DFT results

r2SCAN run on Ni_Ru substitutional defect at the Σ7 (321)[1̄11] symmetric tilt GB in RuAl (CsCl type), most favorable segregation site, 1 solute per 1.00 nm² finished: d_min(Ni-Al) at the Ni solute = 2.41 Å, d_min(Ni-Ru) at the Ni solute = 2.73 Å, QTAIM charge of the Ni solute = -1.63 e, V_Voronoi of the Ni solute = 12.2 Å^3